Calculations on NH₄In₂I₃ (Amm2) with rev-vdW-DF2 yield a volume of 24.9 Å3/atom.
With DFT-PBEsol, we obtain for CoRhAl₂ (Fm3̄m) a volume of 12.3 Å3/atom.
With DFT-r2SCAN, we obtain for NbMoO5(OH) (Pc) a volume of 12.2 Å3/atom.
With DFT-r2SCAN, we obtain for Ca₄Al₈TeSe₁₅ (P2) a volume of 25.9 Å3/atom.
Calculations on Ba₂Pd (Pnma) with DFT-r2SCAN yield a volume of 38.0 Å3/atom.
With r²SCAN+D4, we obtain for Ga(NH3)F2 (P1) a volume of 10.9 Å3/atom.
With DFT-r2SCAN, we obtain for LaRh₄Si₆ (P6̄m2) a volume of 15.2 Å3/atom.
Calculations on ZnBe₃I₄Br₄ (C2) with r²SCAN+rVV10 yield a volume of 31.7 Å3/atom.
Calculations on ScMgZr₂ (Fm3̄m) with DFT-r2SCAN yield a volume of 22.7 Å3/atom.
Calculations on TlZnMoO₄(OH) (Pnma) with DFT-r2SCAN yield a volume of 13.7 Å3/atom.
With r²SCAN+rVV10, we obtain for Si(CN2)2 (Pn-3m) a volume of 20.9 Å3/atom.
With r²SCAN+rVV10, we obtain for Na₃Mg₂CdBi₃ (Cc) a volume of 27.7 Å3/atom.